Within HSE06+D3(BJ), an O dangling bond (backed by one Si) near the interface of amorphous SiO2 on monolayer MoS2 (0.7 Å deep in a-SiO2, measured from interface 2) (remark: one site in one model; shallow levels aren't counted; includes a wider rearrangement of the stack; the defect moves or rebonds away from this site) is found to have a q_stable at E_F = E_V(monolayer MoS2) of 1 e and a thermodynamically stable charge state q at E_F = E_c of monolayer MoS2 of -1 e.

Within r²SCAN+rVV10, (V_S + N) near the interface of monolayer MoS2 with an overlying amorphous HfO2 film (defect depth 1.5 Å from interface 1, host monolayer MoS2) (remark: one site in one model; shallow levels aren't counted) is found to have a q_stable at E_F = E_V(monolayer MoS2) of 1 e and a thermodynamically stable charge state q at E_F = E_c of monolayer MoS2 of -1 e.